Computed values

r²SCAN+D3(BJ) gives a neutral tellurium vacancy defect (site 2 of 4) in TaV3Te8 (space group No. 187) (36-atom supercell, elemental reference states) (remark: doubtful: it includes the strain energy of another functional's geometry) a formation energy of 1.7 eV. DFT (LDA) gives the (0 0 1) face of Ba2PdO3 (space group No. 71) (slab thickness = 6.6 Å) a work function of 2.6 eV. TASK predicts that the (1 1 0) face of TiIrPdCu (space group No. 216) (slab thickness = 10.7 Å) has a work function of 4.2 eV. DFT-r2SCAN predicts that ordered Mo0.5W1.5S3 (space group No. 6) has a mean distance from Mo to its 8 nearest neighbours of 2.585 Å and a mean distance from W to its 8 nearest neighbours of 2.553 Å. DFT-r2SCAN predicts that the (100) surface of Ni7GaP2 (space group I4/mmm) (5.4 Å film) has a surface energy of 1.9 J/m². DFT-r2SCAN predicts that the (11-20) face of ordered Rb2Se0.5Te0.5 (space group No. 166) (slab thickness = 5.8 Å) has a computed band gap of 2.1 eV. DFT-HSE06 predicts that the (110) surface of Heusler TiPd2Al (space group Fm-3m) (19.7 Å film) (remark: doubtful: it includes the strain energy of another functional's geometry) has a surface energy of 1.5 J/m². rMS-RPBEl predicts that lead on the indium site in Cu6InO8 (space group No. 225) (site fraction 1/4) has a density of states within about 0.4 eV of the Fermi level of 0.426 states/eV per atom.